Simulation summary

Compound	Symmetry	System	Functional	Remark	Result
Sr2AuCu3Sn4	C222	Ca substituting for Sr, 1 in 6	r²SCAN	-	DOS within ~0.4 eV of EF 0.381 states/eV per atom
Ir2 Si2 Y1	P4/nmm, #129	Y_{Ir}× (5-fold site), 30-atom cell	PBEsol	-	DOS within ~0.4 eV of EF 0.418 states/eV per atom
Fe1 P1 Pd1	P4/nmm, #129	S_{P}, 1 in 8	HSE06	-	DOS within ~0.4 eV of EF 0.477 states/eV per atom
Hf2Nb4CN5	P3m1	-	HSEsol	-	DOS within ~0.4 eV of EF 0.241 states/eV per atom
Cr1 W8	I4/mmm, #139	-	HSE06	-	DOS within ~0.4 eV of EF 0.382 states/eV per atom
Hf1 N6 Ti1 Zr4	P4mm, #99	-	PBEsol	-	DOS within ~0.4 eV of EF 0.354 states/eV per atom
Sn2Ge3	C2/m	Sb substituting for Ge (site 2 of 3), 1 in 18	HSE06	-	DOS within ~0.4 eV of EF 0.153 states/eV per atom
Si1 Ta2	I4/mcm, #140	Pd_{Ta}, 1 in 16	r²SCAN	-	DOS within ~0.4 eV of EF 0.520 states/eV per atom
Ir1 Ni2 Sb6	P-31m, #162	Pt_{Ni}, 1 in 6	HSE06	-	DOS within ~0.4 eV of EF 0.245 states/eV per atom
Co1 Fe1 Ni5 Pt1	P4/mmm, #123	V_{Ni}× (next to 4 Fe and 8 Ni), 32-atom cell	r²SCAN	-	DOS within ~0.4 eV of EF 0.825 states/eV per atom; spin polarisation near the Fermi level -64.68 %; M_tot per cell 34.9 Bohr magnetons; max. atomic spin moment ms 3.108 Bohr magnetons
Pd10CdGaAs2	Pmmm	-	r²SCAN	doubtful: the average over energy may be far from the value at the Fermi level itself, and can even change the other way	DOS within ~0.4 eV of EF 0.296 states/eV per atom
Co8 Ga4 Nb1 Ta3	Pm-3m, #221	-	PBEsol	-	DOS within ~0.4 eV of EF 0.553 states/eV per atom; spin polarisation near the Fermi level -3.72 %; max. atomic spin moment ms 0.962 Bohr magnetons; magnetocrystalline anisotropy energy (positive for an easy axis) 0.000 meV/atom; magnetocrystalline anisotropy constant K (K > 0 for an easy axis) 0.000 MJ/m³; orbital magnetic moment μL of the most magnetic species 0.050 Bohr magnetons
NbPd6Cu	P4/mmm	neutral Cu-on-Pd antisite (next to 4 Cu and 8 Pd), 32-atom cell	LDA (VWN)	-	DOS within ~0.4 eV of EF 0.718 states/eV per atom
B1 Ni6 Si2	P31m, #157	V_{Ni}× (12-fold site), 27-atom cell	HSE12	-	DOS within ~0.4 eV of EF 0.255 states/eV per atom
Bi1 Sb3 Y4 Zr4	Amm2, #38	-	r²SCAN	-	DOS within ~0.4 eV of EF 0.898 states/eV per atom; enthalpy of mixing ΔH_mix from the I4/mmm end members YZrSb and YZrBi 1.192 meV/atom
Ca5 Ge3	I4/mcm, #140	-	optB88-vdW	doubtful: the average over energy may be far from the value at the Fermi level itself, and can even change the other way	DOS within ~0.4 eV of EF 0.533 states/eV per atom
CrSn2	Fddd	-	r²SCAN	not the ground state	DOS within ~0.4 eV of EF 0.572 states/eV per atom; spin polarisation near the Fermi level 10.34 %; max. atomic spin moment ms 3.815 Bohr magnetons
Ir1 Mn1 Si2	C2/m, #12	-	r²SCAN	-	DOS within ~0.4 eV of EF 0.195 states/eV per atom; Voigt–Reuss–Hill shear modulus 107.1 GPa; Young's modulus (Voigt–Reuss–Hill average) 283.6 GPa; Poisson's ratio νH in the Hill approximation 0.324; longitudinal sound speed in the polycrystalline material 6.215 km s⁻¹; vt (polycrystal) 3.175 km s⁻¹
CaIr2Si	I41/amd	Pb substituting for Si, 1 in 8	rev-vdW-DF2	-	DOS within ~0.4 eV of EF 0.474 states/eV per atom
Al2 Ba1 Mg1 Si1	Imm2, #44	Mg_{Al}× (4-fold site), 25-atom cell	r²SCAN	-	DOS within ~0.4 eV of EF 0.265 states/eV per atom
Pd20 Te7	R-3, #148	N_{Te} (12-fold site), 1 in 7	r²SCAN+D3(BJ)-ATM	-	DOS within ~0.4 eV of EF 0.505 states/eV per atom
Ag1 Rh5 Se8	F-43m, #216	Te_{Se} (next to 4 Rh), 12.5% Te	r²SCAN	-	DOS within ~0.4 eV of EF 0.498 states/eV per atom
Ge1 Pt2 Si1 Ta2	Pm, #6	-	PBEsol	-	DOS within ~0.4 eV of EF 0.335 states/eV per atom; Voigt–Reuss–Hill shear modulus 83.61 GPa; Young's modulus (Voigt–Reuss–Hill average) 221.5 GPa; enthalpy of mixing ΔH_mix from the P21/m end members TaPtGe and TaPtSi 8.126 meV/atom; Poisson's ratio νH in the Hill approximation 0.325; longitudinal sound speed in the polycrystalline material 4.604 km s⁻¹
S4 V1 W1	P-3m1, #164	Sc_{V}, 1 in 6	r²SCAN+D3(BJ)	-	DOS within ~0.4 eV of EF 0.174 states/eV per atom; spin polarisation near the Fermi level 13.18 %; M_tot per cell 4.142 Bohr magnetons; max. atomic spin moment ms 0.982 Bohr magnetons
RhSi2	C2/m	Co substituting for Rh (site 2 of 2), 1 in 12	PBEsol	-	DOS within ~0.4 eV of EF 0.281 states/eV per atom
Ga1 Nb4 Ni1	P4/mcc, #124	V_{Ga}×, 24-atom cell	HSEsol	-	DOS within ~0.4 eV of EF 0.712 states/eV per atom
Co4 Fe2 Ge3 Si1	Pmm2, #25	-	r²SCAN	-	DOS within ~0.4 eV of EF 0.628 states/eV per atom; spin polarisation near the Fermi level -26.08 %; max. atomic spin moment ms 2.631 Bohr magnetons
Mo1 Si4 Ti3	Cmc2_1, #36	Ge_{Si} (site 3 of 3), 12.5% Ge	r²SCAN	-	DOS within ~0.4 eV of EF 0.554 states/eV per atom
Al3 Co3 Si4	Im-3m, #229	Sn_{Al}, 1 in 12	PBEsol	-	DOS within ~0.4 eV of EF 0.293 states/eV per atom
AgAl7	R-3m	neutral Al interstitial, 32-atom cell	LDA	-	DOS within ~0.4 eV of EF 0.330 states/eV per atom
Mg3Pd2Ag3	P-62m	neutral H interstitial, 24-atom cell	r²SCAN	-	DOS within ~0.4 eV of EF 0.304 states/eV per atom
As2 Rh2 Y1	P4/nmm, #129	Rh_{i}×, 30-atom cell	r²SCAN	-	DOS within ~0.4 eV of EF 0.514 states/eV per atom